Calculated properties

According to a mean-field microkinetic model on rev-vdW-DF2 (worse than guessing on published processes), thermal ALD cycle WCl5/purge/O2/purge/H2/purge for W growth on W(110) (doses: 10 Pa for 2 s then 100 Pa for 10 s then 100 Pa for 10 s, with 5 s purges) (remark: this model missed its lab check; saturation is unsure, as dense layers rebuild the surface; no growth of W, with solid W17O47 favoured; that may be false, as this functional puts deposition too far uphill) has a net number of W atoms deposited per unit area per cycle at 100 °C of 0.00 atoms/nm², a net number of W atoms deposited per unit area per cycle at 200 °C of 0.00 atoms/nm², a net number of W atoms deposited per unit area per cycle at 300 °C of 0.00 atoms/nm² and a net number of W atoms deposited per unit area per cycle at 400 °C of 0.00 atoms/nm².